Calculations on a 6-layer stack of WS2 in AbA BcB CaC AbA BcB CaC stacking (sites lettered from the bottom, anions in capitals) with HSE06 on r²SCAN+rVV10 geometries (remark: not checked against measurements) yield an average electrostatic potential at the atoms of layer 2 relative to those of layer 1 (layers numbered from the bottom) of -41.7 mV, an average electrostatic potential at the atoms of layer 3 relative to those of layer 2 (layers numbered from the bottom) of -49.3 mV, an average electrostatic potential at the atoms of layer 4 relative to those of layer 3 (layers numbered from the bottom) of -49.7 mV, an average electrostatic potential at the atoms of layer 5 relative to those of layer 4 (layers numbered from the bottom) of -49.7 mV and an average electrostatic potential at the atoms of layer 6 relative to those of layer 5 (layers numbered from the bottom) of -54.4 mV.
Calculations on the dissociation of an isolated WSF$_2$ molecule into WSF and F⁻ upon capture of a free electron with r²SCAN-D4//ωB97X-D3(BJ) (remark: not checked against measurements) yield a thermochemical threshold at 0 K of 2.83 eV.
With RPBE//rev-vdW-DF2, we obtain for the reaction SiFN(CH$_3$)$_2$(a) → SiN(CH$_3$)$_2$(a) + F(a) on RhSi(011) in the MnP structure with Si termination (axes b < a < c) an activation energy from the adsorbed reactant of 0.67 eV.
With DFT (r2SCAN), we obtain for Ta (Im$\bar{3}$m) (strained along the (111) plane normal, no lateral cell relaxation) an elastic strain energy per atom under a tensile strain of 18% of 370.2 meV/atom, an elastic strain energy per atom under a tensile strain of 21% of 468.9 meV/atom and an elastic strain energy per atom under a tensile strain of 24% of 574.3 meV/atom.
With hybrid DFT (HSE06), we obtain for fluorine substituting for oxygen in amorphous indium gallium zinc oxide (In:Ga:Zn = 4:2:3) (original local environment of the O site: 1 Ga at 1.82 Å, 2 Zn at 1.97 and 2.02 Å, 1 In at 2.26 Å) (remark: a learned potential made the glass; not checked against measurements; one site in one model) a reaction energy for filling the oxygen vacancy with ½F$_2$ (charge state 0 → +1, Fermi level at the CBM, negative if favorable) of -4.46 eV and a reaction energy for filling the oxygen vacancy with ½F$_2$ (charge state +2 → +1, Fermi level at the CBM, negative if favorable) of -3.98 eV.
With transition-state theory on ωB97M-V//r²SCAN+rVV10, we obtain for the reaction N-H* + Hf(NMe2)4 → N-Hf(NMe2)3* + HNMe2 (Hf(NMe2)4 = tetrakis(dimethylamido)hafnium) at a full inhibitor layer of bis(dimethylamino)dimethylsilane (bound by SiMe2(NMe2)2 + H* → SiC4H12N* + C2H7N; 2.0 per nm²), less one molecule per cell, on (0001) surface of β-Si$_3$N$_4$ with 6.0 OH and 6.0 NH groups per square nanometre (in-plane cell area 1.50 nm², pressure of the gas 10 Pa) (remark: not checked against measurements; an unconfirmed saddle; other bonds change too; the slab has a lower form; with estimated vibrations) a log10 of the rate constant from the adsorbed state in s⁻¹ at 250 °C of -5.2.
With rev-vdW-DF2, we obtain for Mo-substitutional Sn in freestanding ML 2H-MoS$_2$ (remark: a lower bound, as the guest's own compounds aren't counted; not checked against measurements) a neutral-state formation energy at Mo-rich chemical potentials, with alpha-phase tin as the Sn source of 5.36 eV and a neutral-state formation energy at S-rich chemical potentials, with alpha-phase tin as the Sn source of 2.69 eV.
With B3LYP-D4/C-PCM, we obtain for the H$_2$PO$_4$⁻-assisted reaction Si(OSiH$_3$)(OH)$_2$-OSiH$_3$ + H2O (aq, Si-O cleavage, SiO$_2$ cluster model) (3 additional explicit H₂O, etchant at 1 mol L⁻¹, associative reaction path) (remark: this method missed its lab check) a free energy rise between the two structures that determine the ωB97M-V barrier (25 °C) of 59.3 kJ/mol.
With r²SCAN + Boltzmann transport with a constant mean free path, we obtain for CrB-type AlHf (relaxed using the r2SCAN functional, a the shortest axis and b the longest) (remark: not checked against measurements) a three-axis-averaged transverse orbital Δρ/ρ(0) at Bℓ = 100 T nm (ℓ the mean free path) of 1.1 %, a three-axis-averaged transverse orbital Δρ/ρ(0) at Bℓ = 1000 T nm (ℓ the mean free path) of 30 %, an orbital contribution to the longitudinal magnetoresistance at Bλ = 100 T nm, averaged over x, y and z of 0.56 % and an orbital contribution to the longitudinal magnetoresistance at Bλ = 1000 T nm, averaged over x, y and z of 11 %.
Calculations on the reaction Si-CH3 + CH3OH → Si-OCH3 + CH4 of one molecule with one Si-CH3 bond in organosilicate glass (SiCOH) with two methyl groups to three Si (modelled as Si27C18O45H54) (at one 1.85 Å bond picked as typical, with the attacked Si bonded to 3 O and 1 C, and the leaving C to 3 H and 1 Si at angles of 111°, 111° and 111° to the bond) with r²SCAN on r²SCAN+rVV10 geometries (remark: not checked against measurements; the glass is a bond-switching model) yield an energy of the molecular precursor state relative to the gas-phase molecule plus the empty glass of -0.14 eV.
With r²SCAN+rVV10, we obtain for an adsorbed silver cluster of 6 atoms on clean TiN(100) (prior to any reaction with the substrate) (remark: this method missed its lab check; a larger cell may hold a lower, longer shape) an energy of the heaped or upright form less the flat-lying form of 0.24 eV.
With HISS, we obtain for interstitial O near the interface of amorphous HfO2 on amorphous InGaZn4O7 (0.5 Å into the amorphous InGaZn4O7 from interface 1, bonded to 1 Ga + 1 Hf + 1 O at charge 0, bonded to 1 Ga + 1 Hf + 2 Zn at charge -2) (remark: one site in one model; a metastable level in HSE06; the glass itself may hold the carrier; the same calculation in HSE06 missed its lab check) a 0/-1 trap level above the valence band edge of amorphous InGaZn$_4$O$_7$ of 2.89 eV.